Simulation summary

Formula & Symmetry & Functional & Mean interatomic distance between selenium and its 8 nearest neighbouring atoms [angstrom] \\
\hline
orthorhombic CsRb$_{3}$TeSe & I2$_{1}$2$_{1}$2$_{1}$ & hybrid DFT (HSE06) & 3.582 \\
orthorhombic Cs$_{4}$K$_{2}$Rb$_{2}$Se$_{3}$S & Fmm2 & hybrid DFT (HSE06) & 3.539 \\
Fr2Rb6Te3Se & Fmm2 & DFT (r2SCAN) & 3.619 \\